Simulation summary

At the HSE level, a Ta<sub>3</sub>O<sub>7</sub>F(010) slab in Cmmm, orthorhombic (5.3 Å film) shows a nearest-neighbor distance averaged over all atoms of 1.916 angstrom, a separation of the film's two opposite outermost atomic planes of 5.157 angstrom and a shortest interatomic distance of 1.874 angstrom.
According to GGA-PBEsol, a Fe<sub>3</sub>Co<sub>2</sub>Pt<sub>4</sub>(100) slab in C2/m, monoclinic (7.9 Å film) has a nearest-neighbor distance averaged over all atoms of 2.506 angstrom, a separation of the film's two opposite outermost atomic planes of 6.319 angstrom and a shortest interatomic distance of 2.467 angstrom.
According to r²SCAN, a La<sub>2</sub>RhGa(010) slab in P2<sub>1</sub>/m, monoclinic (3.9 Å film) has a nearest-neighbor distance averaged over all atoms of 2.572 angstrom, a separation of the film's two opposite outermost atomic planes of 2.049 angstrom and a shortest interatomic distance of 2.532 angstrom.
At the r²SCAN level, a Heusler HfPd<sub>2</sub>Al(110) slab (6.7 Å film) shows a nearest-neighbor distance averaged over all atoms of 2.683 angstrom, a separation of the film's two opposite outermost atomic planes of 4.565 angstrom and a shortest interatomic distance of 2.645 angstrom.
According to HSE, the (010) surface of CdHgS2 in Pmc21 (21.5 Å film) has a nearest-neighbor distance averaged over all atoms of 2.520 angstrom, a separation of the film's two opposite outermost atomic planes of 19.61 angstrom and a shortest interatomic distance of 2.402 angstrom.
According to GGA-PBEsol, the (100) surface of MnAuAg in I4mm (5.0 Å film) has a nearest-neighbor distance averaged over all atoms of 2.699 angstrom, a separation of the film's two opposite outermost atomic planes of 3.333 angstrom and a shortest interatomic distance of 2.677 angstrom.
According to r²SCAN, a PtCuAl<sub>4</sub>(001) slab in C2/m, monoclinic (14.1 Å film) has a nearest-neighbor distance averaged over all atoms of 2.475 angstrom, a separation of the film's two opposite outermost atomic planes of 12.85 angstrom and a shortest interatomic distance of 2.418 angstrom.
According to HSE, the (010) surface of CuCdGaS3 in Cm (3.8 Å film) has a nearest-neighbor distance averaged over all atoms of 2.253 angstrom, a separation of the film's two opposite outermost atomic planes of 2.688 angstrom and a shortest interatomic distance of 2.193 angstrom.
According to r²SCAN, the (001) surface of Pt7Ag4 in C2/m (13.4 Å film) has a nearest-neighbor distance averaged over all atoms of 2.704 angstrom, a separation of the film's two opposite outermost atomic planes of 12.74 angstrom and a shortest interatomic distance of 2.652 angstrom.
According to r²SCAN, a Nb<sub>5</sub>AlSn<sub>2</sub>(101) slab in I4/mcm, tetragonal (4.6 Å film) has a nearest-neighbor distance averaged over all atoms of 2.715 angstrom, a separation of the film's two opposite outermost atomic planes of 3.463 angstrom and a shortest interatomic distance of 2.607 angstrom.
At the r²SCAN level, a Mg<sub>3</sub>Y<sub>3</sub>Au<sub>2</sub>Ga(10-10) slab in P-62m, hexagonal (13.1 Å film) shows a nearest-neighbor distance averaged over all atoms of 2.863 angstrom, a separation of the film's two opposite outermost atomic planes of 11.67 angstrom and a shortest interatomic distance of 2.750 angstrom.
According to r²SCAN, a Sn<sub>2</sub>AsTe(11-20) slab in R-3m, rhombohedral (8.4 Å film) has a nearest-neighbor distance averaged over all atoms of 2.807 angstrom, a separation of the film's two opposite outermost atomic planes of 6.955 angstrom and a shortest interatomic distance of 2.728 angstrom.
According to r²SCAN, a Zr<sub>4</sub>NbN<sub>4</sub>(100) slab in I4/m, tetragonal (14.1 Å film) has a nearest-neighbor distance averaged over all atoms of 2.175 angstrom, a separation of the film's two opposite outermost atomic planes of 13.50 angstrom and a shortest interatomic distance of 2.056 angstrom.
According to HSE, a Rb<sub>2</sub>LiRhBr<sub>6</sub>(11-20) slab in P-3m1, trigonal (10.9 Å film) has a nearest-neighbor distance averaged over all atoms of 2.687 angstrom, a separation of the film's two opposite outermost atomic planes of 10.84 angstrom and a shortest interatomic distance of 2.477 angstrom.
At the GGA-PBEsol level, an ordered Mg<sub>0.5</sub>Hg<sub>0.5</sub>S(010) slab in Cm, monoclinic (5.7 Å film) shows a nearest-neighbor distance averaged over all atoms of 2.400 angstrom, a separation of the film's two opposite outermost atomic planes of 4.231 angstrom and a shortest interatomic distance of 2.317 angstrom.
At the r²SCAN level, the (110) surface of MgScAu2 in Fm-3m (9.3 Å film) shows a nearest-neighbor distance averaged over all atoms of 2.819 angstrom, a separation of the film's two opposite outermost atomic planes of 7.036 angstrom and a shortest interatomic distance of 2.794 angstrom.
According to HSE, an IrSiTe(100) slab in P2<sub>1</sub>/c, monoclinic (17.3 Å film) has a nearest-neighbor distance averaged over all atoms of 2.439 angstrom, a separation of the film's two opposite outermost atomic planes of 15.73 angstrom and a shortest interatomic distance of 2.294 angstrom.
According to r²SCAN, a Cu<sub>2</sub>Ru<sub>3</sub>O<sub>8</sub>(100) slab in C2/m, monoclinic (4.7 Å film) (remark: doubtful) has a nearest-neighbor distance averaged over all atoms of 1.900 angstrom, a separation of the film's two opposite outermost atomic planes of 3.134 angstrom and a shortest interatomic distance of 1.848 angstrom.
According to GGA-PBEsol, a Pd<sub>5</sub>Ni<sub>2</sub>(100) slab in I4/mmm, tetragonal (5.4 Å film) has a nearest-neighbor distance averaged over all atoms of 2.521 angstrom and a shortest interatomic distance of 2.337 angstrom.
At the r²SCAN level, the (101) surface of Ir2Ni in I4/mmm (10.4 Å film) shows a nearest-neighbor distance averaged over all atoms of 2.534 angstrom, a separation of the film's two opposite outermost atomic planes of 9.323 angstrom and a shortest interatomic distance of 2.490 angstrom.
At the r²SCAN level, a Zr<sub>4</sub>RuRh(101) slab in P4/mmm, tetragonal (6.2 Å film) shows a nearest-neighbor distance averaged over all atoms of 2.588 angstrom, a separation of the film's two opposite outermost atomic planes of 5.307 angstrom and a shortest interatomic distance of 2.465 angstrom.
According to r²SCAN, a Pb<sub>2</sub>SnS<sub>3</sub>(001) slab in Immm, orthorhombic (12.4 Å film) has a nearest-neighbor distance averaged over all atoms of 2.720 angstrom, a separation of the film's two opposite outermost atomic planes of 10.91 angstrom and a shortest interatomic distance of 2.677 angstrom.
At the HSE level, a LaVO<sub>4</sub>(001) slab in I4<sub>1</sub>/a, tetragonal (5.9 Å film) shows a nearest-neighbor distance averaged over all atoms of 1.814 angstrom, a separation of the film's two opposite outermost atomic planes of 4.696 angstrom and a shortest interatomic distance of 1.664 angstrom.
According to r²SCAN, a Pb<sub>5</sub>SnS<sub>6</sub>(010) slab in C2/m, monoclinic (6.2 Å film) has a nearest-neighbor distance averaged over all atoms of 2.792 angstrom, a separation of the film's two opposite outermost atomic planes of 3.945 angstrom and a shortest interatomic distance of 2.649 angstrom.
At the GGA-PBEsol level, a thin (100)-oriented layer of FeCo<sub>4</sub>Ge (about 15 Å thick (on the ordered crystal's own axes), with Ir for the outermost Co) shows a nearest-neighbor distance averaged over all atoms of 2.461 angstrom, a distance between the outermost atomic planes of 13.85 angstrom and a nearest-neighbour separation between a substitutional atom and the host film of 2.508 angstrom.
At the HSE level, an InMnF<sub>3</sub>(100) slab in Ama2, orthorhombic (6.1 Å film) (remark: not the ground state) shows a nearest-neighbor distance averaged over all atoms of 2.051 angstrom, a separation of the film's two opposite outermost atomic planes of 4.675 angstrom and a shortest interatomic distance of 1.936 angstrom.
At the r²SCAN level, the (110) surface of ScNiCu in I4mm (6.8 Å film) shows a nearest-neighbor distance averaged over all atoms of 2.504 angstrom, a separation of the film's two opposite outermost atomic planes of 4.819 angstrom and a shortest interatomic distance of 2.415 angstrom.
According to HSE, a Bi<sub>2</sub>SSe<sub>2</sub>(010) slab in Pnma, orthorhombic (8.1 Å film) has a nearest-neighbor distance averaged over all atoms of 2.620 angstrom, a separation of the film's two opposite outermost atomic planes of 7.383 angstrom and a shortest interatomic distance of 2.536 angstrom.
At the r²SCAN level, a Sc<sub>4</sub>NiCu<sub>3</sub>(110) slab in P4/mmm, tetragonal (9.0 Å film) shows a nearest-neighbor distance averaged over all atoms of 2.618 angstrom, a separation of the film's two opposite outermost atomic planes of 7.053 angstrom and a shortest interatomic distance of 2.520 angstrom.
According to GGA-PBEsol, a FeCr<sub>2</sub>Se<sub>4</sub>(110) slab in C2/m, monoclinic (17.0 Å film) has a nearest-neighbor distance averaged over all atoms of 2.395 angstrom, a separation of the film's two opposite outermost atomic planes of 16.02 angstrom and a shortest interatomic distance of 2.341 angstrom.
At the r²SCAN level, a CaY<sub>2</sub>Te<sub>3</sub>(11-20) slab in P-3m1, trigonal (10.9 Å film) shows a nearest-neighbor distance averaged over all atoms of 3.016 angstrom, a separation of the film's two opposite outermost atomic planes of 9.108 angstrom and a shortest interatomic distance of 2.888 angstrom.
At the GGA-PBEsol level, a Co<sub>2</sub>Pd(10-10) slab in P-62m, hexagonal (11.7 Å film) shows a nearest-neighbor distance averaged over all atoms of 2.446 angstrom, a separation of the film's two opposite outermost atomic planes of 10.59 angstrom and a shortest interatomic distance of 2.288 angstrom.